When Re2TcC [P-6m2] is calculated with DFT-PBE, the D$_{calc}$ is 16.12 g cm⁻³, the decomposition energy ΔE$_d$ (compound minus competing phases) is 23 meV per atom, the cohesive energy E$_c$ is 7.63 eV/atom and the total density of states (TDOS) at E$_F$ is 0.47 per eV per atom.

We ran DFT-r2SCAN on tetragonal SrAg$_2$O$_4$ [No. 88] and found that its D$_{calc}$ is 6.34 g cm⁻³, its decomposition energy ΔE$_d$ (compound minus competing phases) is -68 meV per atom and its cohesive energy E$_c$ is 3.80 eV/atom.

We ran DFT-r2SCAN on Co3GeO6 [R3] and found that its D$_{calc}$ is 6.11 g cm⁻³, its decomposition energy ΔE$_d$ (compound minus competing phases) is 103 meV per atom and its cohesive energy E$_c$ is 4.91 eV/atom.

We ran an independent-particle absorption spectrum (r2SCAN, shifted to HSE06's gap) on monoclinic PdGeF$_8$ [No. 5] (gap: HSE06, wavelength: 589, thickness: 500) and found that its Abbe's number is 24.5.

We ran DFT-r2SCAN on tetragonal LaBeAl$_3$ [No. 107] and found that its ΔE$_f$ is -0.38 eV/atom.

When monoclinic Tl$_2$HgO$_2$ [No. 12] is calculated with r2SCAN+rVV10, the shear modulus μ is 10.3 GPa and the elastic modulus is 26.9 GPa.

When trigonal YZnAsTe [No. 156] is calculated with HSE06 with spin-orbit coupling, the calculated VBM–CBM gap is 0.68 eV.

We ran DFT-r2SCAN on hexagonal LaIr$_2$B$_3$ [No. 191] and found that its ΔE$_f$ is -0.05 eV/atom.